DFT results

## rupture of the Si–N linkage upon OH⁻ attack on Si(NH2)2F–NH2 (a molecular model of silicon nitride) in aqueous media, 3 additional explicit water molecules, 1 M etchant, associative mechanism
PBE0-D3(BJ)/SMD//B3LYP-D4 results
remark: this method missed its lab check; in ωB97M-V/SMD it lies below a neighboring minimum, so is no barrier from that side
G(TS3, H transfer) − G(isolated reactants) at 25 °C: -6.5 kJ mol⁻¹
free energy of the Si–N bond-breaking transition state TS4 relative to the isolated reactants at 25 °C: -4.2 kJ mol⁻¹

## the aqueous cleavage of the Al-O bond of [Al(OH)3-OSi(OH)3]⁻ (a cluster model of a silicate of Al) by HF, 3 further explicit waters, etchant at 1 mol/L, a path on which the metal first binds the new group
LC-ωPBE-D3(BJ)/SMD//B3LYP-D4 results
remark: this method missed its lab check; in ωB97M-V/SMD it lies below a neighboring minimum, so is no barrier from that side; includes the metal's uptake of water; the metal may hold too few waters; forms with a further bridge, which can be much lower, were left out
free energy at 25 °C of the third activated complex (cleavage of the Al-O bond) with the separated reactants taken as zero: 4.2 kJ mol⁻¹

## aqueous reaction Si(OH)3-NH2 + F⁻ (Si–N cleavage, SiN_x cluster model), 2 additional explicit water molecules, 1 M etchant, associative mechanism
LC-ωPBE-D3(BJ)/SMD//B3LYP-D4 results
remark: this method missed its lab check; in ωB97M-V/SMD it lies below a neighboring minimum, so is no barrier from that side
G(TS3, H transfer) − G(isolated reactants) at 25 °C: 22.5 kJ mol⁻¹

## the aqueous cleavage of the Y-O bond of Y(OH)F(H2O)-OY(OH)2(H2O) (a cluster model of Y2O3) by H3PO4, 3 further explicit waters, etchant at 1 mol/L, a path on which the metal first binds the new group
r2SCAN-D4/SMD//B3LYP-D4 results
remark: this method missed its lab check; in ωB97M-V/SMD it lies below a neighboring minimum, so is no barrier from that side; includes the metal's uptake of water; the metal may hold too few waters; forms with a further bridge, which can be much lower, were left out
G(TS3, H transfer) − G(isolated reactants) at 25 °C: -154.9 kJ mol⁻¹

## aqueous-phase reaction of H2O with Si(SiH3)2(OH)-SiH3 (Si cluster model) that breaks the Si-Si bond, 6 additional explicit water molecules, pure water, associative mechanism
r2SCAN-D4/SMD//B3LYP-D4 results
remark: this method missed its lab check; in ωB97M-V/SMD it lies below a neighboring minimum, so is no barrier from that side
G(TS3, H transfer) − G(isolated reactants) at 25 °C: 63.8 kJ mol⁻¹

## breaking of the Si–O bond by aqueous HF plus H3O⁺ in a SiF3-OSi(NH2)3 cluster representing silicon oxynitride, 3 additional explicit water molecules, 1 M preassociated etchant, associative pathway
r2SCAN-D4/SMD//B3LYP-D4 results
remark: this method missed its lab check; in ωB97M-V/SMD it lies below a neighboring minimum, so is no barrier from that side
G(TS3, H transfer) − G(isolated reactants) at 25 °C: -54.7 kJ mol⁻¹

## H3O⁺-assisted cleavage of the Si–N bond of Si(NH2)(OH)2-NHSiH3 (a Si3N4 model cluster) by HF in water, 3 additional explicit water molecules, 1 M preassociated etchant, associative pathway
PBE0-D3(BJ)/SMD//B3LYP-D4 results
remark: this method missed its lab check; no saddle was found, so a constrained structure stands in for it
free energy at 25 °C of the third activated complex (cleavage of the Si-N bond) with the separated reactants taken as zero: -49.3 kJ mol⁻¹

## wet-etch step in which aqueous OH⁻ breaks the Si-H bond of the silicon model cluster SiH(SiH3)2-H, 4 additional explicit water molecules, 1 M etchant, associative mechanism
DLPNO-CCSD(T)/CBS//B3LYP-D4 plus ωB97M-V/SMD solvation results
remark: this method missed its lab check; in ωB97M-V/SMD it lies below a neighboring minimum, so is no barrier from that side
G(TS3, H transfer) − G(isolated reactants) at 25 °C: 62.4 kJ mol⁻¹

## the aqueous cleavage of the Si-N bond of Si(NHSiH3)2(NH2)-NHSiH3 (a cluster model of silicon nitride) by OH⁻, 3 further explicit waters, etchant at 1 mol/L, associative path
r2SCAN-D4/SMD//B3LYP-D4 results
remark: this method missed its lab check; in ωB97M-V/SMD it lies below a neighboring minimum, so is no barrier from that side
free energy at 25 °C of the third activated complex (cleavage of the Si-N bond) with the separated reactants taken as zero: 45.5 kJ mol⁻¹

## the aqueous cleavage of the Ge-O bond of GeF3-OSiH3 (a cluster model of SiGe's oxide) by HF2⁻, 3 further explicit waters, etchant at 1 mol/L, associative path
ωB97M-V/C-PCM//B3LYP-D4 results
remark: this method missed its lab check; in ωB97M-V/SMD it lies below a neighboring minimum, so is no barrier from that side
G(TS3, H transfer) − G(isolated reactants) at 25 °C: -90.8 kJ mol⁻¹

## aqueous cleavage of the B-N bond of B(OH)2-NHB(NH2)2 (a cluster model of boron nitride) by acid hydrolysis with H3O⁺, 3 additional explicit water molecules, 1 M etchant, associative mechanism
r2SCAN-D4/SMD//B3LYP-D4 results
remark: this method missed its lab check; in ωB97M-V/SMD it lies below a neighboring minimum, so is no barrier from that side
free energy at 25 °C of the third activated complex (cleavage of the B-N bond) with the separated reactants taken as zero: 8.4 kJ mol⁻¹

## H3O⁺-assisted cleavage of the Si–N bond of Si(NH2)2F-NHSiH3 (a Si3N4 model cluster) by HF in water, 3 additional explicit water molecules, 1 M preassociated etchant, associative pathway
PBE0-D3(BJ)/SMD//B3LYP-D4 results
remark: this method missed its lab check; in ωB97M-V/SMD it lies below a neighboring minimum, so is no barrier from that side
G(TS3, H transfer) − G(isolated reactants) at 25 °C: -99.8 kJ mol⁻¹

## Si-N bond-breaking reaction in wet etching of silicon nitride (modeled as a Si(OH)3-NHSiH3 cluster) by aqueous HF2⁻ with NH4⁺, 3 additional explicit water molecules, 1 M preassociated etchant, associative pathway
LC-ωPBE-D3(BJ)/SMD//B3LYP-D4 results
remark: this method missed its lab check; in ωB97M-V/SMD it lies below a neighboring minimum, so is no barrier from that side
free energy at 25 °C of the third activated complex (cleavage of the Si-N bond) with the separated reactants taken as zero: 2.3 kJ mol⁻¹

## the aqueous cleavage of the Ge-O bond of GeF3-OSiH3 (a cluster model of SiGe's oxide) by H2O2 (keeping its O-O bond), 3 further explicit waters, etchant at 1 mol/L, associative path
r2SCAN-D4/SMD//B3LYP-D4 results
remark: this method missed its lab check; in ωB97M-V/SMD it lies below a neighboring minimum, so is no barrier from that side
G(TS3, H transfer) − G(isolated reactants) at 25 °C: -35.4 kJ mol⁻¹

## Zr–O bond cleavage in Zr(OH)2F-OZr(OH)3 (a cluster model of ZrO2) by HF together with H3O⁺ in aqueous solution, 3 additional explicit water molecules, 1 M preassociated etchant, incoming ligand binds to the metal first
LC-ωPBE-D3(BJ)/SMD//B3LYP-D4 results
remark: this method missed its lab check; in ωB97M-V/SMD it lies below a neighboring minimum, so is no barrier from that side; includes the metal's uptake of water; the metal may hold too few waters; forms with a further bridge, which can be much lower, were left out
ΔG‡ of TS3 (step with 2 H transfers) with respect to the separated reactants at 25 °C: -127.5 kJ mol⁻¹

## the aqueous cleavage of the Ge-Ge bond of GeH2(OH)-GeH3 (a cluster model of germanium) by HF, 3 further explicit waters, etchant at 1 mol/L, associative path
PBE0-D3(BJ)/SMD//B3LYP-D4 results
remark: this method missed its lab check; in ωB97M-V/SMD it lies below a neighboring minimum, so is no barrier from that side
ΔG‡ of TS3 (step with 2 H transfers) with respect to the separated reactants at 25 °C: 132.6 kJ mol⁻¹

## the aqueous cleavage of the Si-H bond of Si(AsH2)(SiH3)(OH)-H (a cluster model of silicon with arsenic) by OH⁻, 3 further explicit waters, etchant at 1 mol/L, associative path
r2SCAN-D4/SMD//B3LYP-D4 results
remark: this method missed its lab check; in ωB97M-V/SMD it lies below a neighboring minimum, so is no barrier from that side
G(TS3, H transfer) − G(isolated reactants) at 25 °C: 6.0 kJ mol⁻¹

## hydrolytic cleavage of the silicon–oxygen bond of the SiO2 model compound Si(OSiH3)(OH)2-OSiH3 facilitated by aqueous HF, 3 additional explicit water molecules, 1 M etchant, associative mechanism
LC-ωPBE-D3(BJ)/SMD//B3LYP-D4 results
remark: this method missed its lab check; in ωB97M-V/SMD it lies below a neighboring minimum, so is no barrier from that side
free energy at 25 °C of the third activated complex (cleavage of the Si-O bond) with the separated reactants taken as zero: 89.0 kJ mol⁻¹

## the aqueous cleavage of the Ge-O bond of Ge(OH)F2-OGe(OH)3 (a cluster model of GeO2) by acid hydrolysis with H3O⁺, 3 further explicit waters, etchant at 1 mol/L, associative path
PBE0-D3(BJ)/SMD//B3LYP-D4 results
remark: this method missed its lab check; in ωB97M-V/SMD it lies below a neighboring minimum, so is no barrier from that side; probably too high, as the hydronium must stay beside the bond
G(TS3, H transfer) − G(isolated reactants) at 25 °C: 22.5 kJ mol⁻¹

## aqueous Si–N cleavage of the Si(NH2)2F-NH2 cluster model of SiN_x with water as the reactant and H3PO4 as the promoter, 3 additional explicit water molecules, 1 M etchant, associative mechanism
ωB97M-V/C-PCM//B3LYP-D4 results
remark: this method missed its lab check
ΔG‡ of TS3 (step with 2 H transfers) with respect to the separated reactants at 25 °C: -13.0 kJ mol⁻¹
ΔG(INT4) vs. separated reactants (adduct, 25 °C): -21.8 kJ mol⁻¹
Gibbs energy of the fourth transition state relative to the separated reactants (Si-O forms and H transfer, 25 °C): -3.7 kJ/mol
G_rel of the 5th intermediate (adduct, T = 25 °C, referenced to separated reactants): -89.5 kJ mol⁻¹
Gibbs energy at 25 °C of the fifth transition state, in which the silicon–nitrogen bond breaks, measured from the separate reactants: -51.3 kJ mol⁻¹
free energy of the product complex with respect to the isolated reactants at 25 °C: -87.0 kJ mol⁻¹

## the aqueous cleavage of the Si-O bond of SiF3-OSi(OH)2F (a cluster model of SiO2) by HF, 3 further explicit waters, etchant at 1 mol/L, associative path
PBE0-D3(BJ)/SMD//B3LYP-D4 results
remark: this method missed its lab check; in ωB97M-V/SMD it lies below a neighboring minimum, so is no barrier from that side
G(TS3, H transfer) − G(isolated reactants) at 25 °C: 10.2 kJ mol⁻¹

## Si-O bond breaking by HF2⁻(aq) in SiO2 modeled as a SiF3-OSi(OH)2F cluster, 3 additional explicit water molecules, 1 M etchant, associative mechanism
LC-ωPBE-D3(BJ)/SMD//B3LYP-D4 results
remark: this method missed its lab check; in ωB97M-V/SMD it lies below a neighboring minimum, so is no barrier from that side
G(TS3, H transfer) − G(isolated reactants) at 25 °C: -44.6 kJ mol⁻¹

## aqueous etch step in which H3PO4 breaks the Si-O bond of the Sn-silicate cluster Si(OH)3-OSn(OH)3, 3 additional explicit water molecules, 1 M etchant, associative mechanism
ωB97M-V/C-PCM//B3LYP-D4 results
remark: this method missed its lab check; in ωB97M-V/SMD it lies below a neighboring minimum, so is no barrier from that side; includes the metal's uptake of water; the metal may hold too few waters; forms with a further bridge, which can be much lower, were left out
G(TS3, H transfer) − G(isolated reactants) at 25 °C: 7.6 kJ mol⁻¹
Gibbs free energy change at 25 °C from the separated reactants to transition state 4 (H-transfer step): 4.4 kJ mol⁻¹
Gibbs energy at 25 °C of the fifth transition state, in which the silicon–oxygen bond breaks, measured from the separate reactants: -1.9 kJ mol⁻¹

## aqueous cleavage of the Si-Si bond of SiH2(OH)-SiH2PH2 (a cluster model of phosphorus-doped silicon) by HF2⁻, 3 additional explicit water molecules, 1 M etchant, associative mechanism
ωB97M-V/SMD//B3LYP-D4 results
remark: this method missed its lab check; in ωB97M-V/SMD it lies below a neighboring minimum, so is no barrier from that side
ΔG‡ of TS3 (step with 3 H transfers) with respect to the separated reactants at 25 °C: 48.5 kJ mol⁻¹